Computed values

Zr3Ti5Si8 [Pm], Ag substituting for Ti (site 5 of 5), 20% Ag / TPSS / D(E) averaged from about 0.4 eV below to about 0.4 eV above EF: 0.516 states/eV per atom
ZrTa7Al4C4 [Cm] / SevenNet-0 (machine-learned potential) / enthalpy of formation: -0.59 eV atom⁻¹
V3Cu2 [No. 139] / HSE06 / D(E) averaged from about 0.4 eV below to about 0.4 eV above EF: 0.510 states/eV per atom
ε-tetramanganese nitride, In(Mn) center (12-fold site), 1/32 substitution / r2SCAN+rVV10 / substitutional energy: -1.14 eV
ScGe2BiTe5 [No. 160], Al(Ge) center (site 1 of 2), x_Al = 12.5% / r2SCAN+rVV10 / unit-cell edge length a: 4.166 Å / lattice parameter c: 54.09 Å / average nearest-neighbor distance at the 3-coordinate dopant site: 2.721 Å / volumetric strain based on volume per atom: -0.985 %
(11-20)-oriented TaNb2WC4 surface [No. 160], t_film = 7.8 Å / PET-OMat-S (machine-learned potential) / surface energy γ: 2.52 J/m^2
Nb4B2SnS [No. 187] / PBEsol / theoretical energy gap: 0.00 eV
KBr2Cl [No. 8], Se(Br) center (3-fold site), 1/16 substitution / HSE06 (remark: doubtful: it relaxed to a cell whose proportions differ from the given one's by over 8%) / theoretical widest gap in the density of states around EF: 1.589 eV / theoretical gap between the highest occupied and lowest unoccupied levels: 1.589 eV / net spin magnetisation per cell: 1 μB / largest single-site spin moment (m_max): 0.460 μB
Ca2Nb3O8 [No. 12], neutral Va(Ca) center, 26-atom supercell, referenced to the pure elements / MACE-MPA-0 (machine-learned potential) / defect formation energy: 3.63 eV
MgZrPd2, (110)-oriented slab, ~9 Å thick, outermost Mg replaced by Ga / MS1 / theoretical energy gap: 0.00 eV
Ba3Sr2Sb3 [No. 193], neutral Va(Sb) center, supercell of 32 atoms / HSE06 / D(E) averaged from about 0.4 eV below to about 0.4 eV above EF: 0.404 states/eV per atom
CdPb3Ta4O14 [No. 166] / LC-ωPBE (remark: doubtful: it includes the strain energy of another functional's geometry) / Pb2Ta2O7–Cd2Ta2O7 mixing energy (Fd-3m endmembers as reference): -29.09 meV/atom
PbZrF6 (lead hexafluorozirconate) [No. 67], (110) facet, t_film = 12.5 Å / HSE06 / surface energy γ: 0.26 J/m^2
YMn2GeSi, (100) film, about 8 Å thick, with Fe for the outermost Mn / HSE03 / theoretical energy gap: 0.00 eV
(010)-oriented Sr4Ag surface [No. 43], t_film = 11.3 Å / LDA / D(E) averaged from about 0.2 eV below to about 0.2 eV above EF: 0.926 states/eV per atom
LaCu2Bi2S2O4 [No. 139], neutral Va(S) center, supercell of 33 atoms / HSE06+D3(BJ) / D(E) averaged from about 0.4 eV below to about 0.4 eV above EF: 0.150 states/eV per atom
Sr3CaFePtO8 [Amm2] / r2SCAN (remark: doubtful: the cell and its end members may not have kept one structure) / Sr4FePtO8–Ca4FePtO8 mixing energy (Cmmm endmembers as reference): 8.868 meV/atom
In3P2As [No. 6], neutral In(i) center, 24-atom supercell, referenced to the pure elements / PET-MAD-S 1.6 (machine-learned potential) / defect formation energy: 2.89 eV
La2Ru4Al3InB2 [No. 107] / PET-MAD-S 1.6 (machine-learned potential) / cell volume per atom: 17.1 Å³ per atom
Pt2CuAl [No. 47], Zn(Cu) center, 1/8 substitution / r2SCAN / unit-cell edge length a: 2.847 Å / unit cell dimension b: 3.424 Å / lattice parameter c: 5.661 Å / average nearest-neighbor distance at the 12-coordinate dopant site: 2.719 Å / volumetric strain based on volume per atom: 0.352 %
MgYSn2 [I4/mmm], neutral Mg vacancy, 36-atom cell, from the pure elements / PBEsol (remark: doubtful) / defect formation energy: 0.63 eV
ordered Al0.5In0.5Br3 [No. 5] / PET-OMat-S+D3(BJ) (machine-learned potential) / InBr3–AlBr3 mixing energy (C2/m endmembers as reference): 5.434 meV/atom
Au6Cu5 [No. 71], Ag(Au) center (next to 5 Au and 6 Cu), 1/18 substitution / HSE06 (remark: doubtful: it relaxed to a cell whose proportions differ from the given one's by over 8%) / substitutional energy: 0.21 eV
ScAu3 [No. 59] / PET-MAD-S 1.6 (machine-learned potential) / enthalpy of formation: -0.68 eV atom⁻¹